Computed values

## SrMg2Cu2Sn2(10-11) slab [#166], 11.5-Å-thick slab
PBEsol results
density of states within about 0.2 eV of the Fermi level: 0.344 states/eV per atom

## Pd2Zn3Al2 [#12]
BLYP results
density of states within about 0.2 eV of the Fermi level: 0.193 states/eV per atom

## Ti2WAl [#225], Hf_Ti defect, 1 out of 16
r2SCAN results
substitution energy: 0.40 eV

## TaNi7 [#225], neutral Ni_Ta defect, in the tantalum-rich limit, using a cell of 32 atoms
PBEsol results
formation energy: 1.50 eV

## Ti3W3Al2 [R32], (10-10) surface, 10.2 Å film
HSE06 results
remark: doubtful: it includes the strain energy of another functional's geometry
surface energy: 2.42 J/m²

## Cd4HgZnS6 [#156], neutral Hg_S defect (site 5 of 6), 36-atom host supercell
r2SCAN+D3(BJ)-ATM results
remark: doubtful: the moment doesn't fit the electron count, so bands are partly filled on this k-mesh
net spin moment of the cell: 1.875 μB
largest spin moment on one atom: 0.181 μB

## Pt3Cu7(010) slab [#12], 5.6-Å-thick slab
PET-OMat-S (machine-learned potential) results
surface energy: 1.74 J/m²

## TiTa3Nb2Ge3 [#146]
LDA results
remark: doubtful: it includes the strain energy of another functional's geometry
formation energy: -0.02 eV per atom

## Pd8Si2P(110) slab [#12], 11.6-Å-thick slab
HSEsol results
density of states within about 0.2 eV of the Fermi level: 0.285 states/eV per atom

## AgInZrTe3 [P21/m], (010) surface, 4.1 Å film
HISS results
ionization energy: 5.91 eV

## Ba8La [#139], neutral V_Ba defect (next to 11 Ba and 1 La), 27-atom host supercell
r2SCAN results
mean outward shift of the defect site's first shell of neighbours: -0.054 Å
largest shift of a host atom: 0.296 Å

## Rh5Cu(010) slab [#12], 7.5-Å-thick slab
BLYP results
remark: doubtful: it includes the strain energy of another functional's geometry
surface energy: 1.54 J/m²

## La5AgSn2 [#139], neutral La_Sn defect, 32-atom host supercell
r2SCAN+SOC results
density of states within about 0.4 eV of the Fermi level: 1.073 states/eV per atom

## SrPdF6 [R-3m], (11-20) surface, 10.9 Å film
optB88-vdW results
ionization energy: 8.59 eV

## SrPbTe2 [P-31m]
vdW-DF3-opt1 results
remark: doubtful: it includes the strain energy of another functional's geometry
energy of mixing from SrTe and PbTe in the P63/mmc structure: -0.251 meV/atom

## Mg2CuInS4(100) slab [#121], 5.6-Å-thick slab
PET-OMat-S (machine-learned potential) results
surface energy: 0.91 J/m²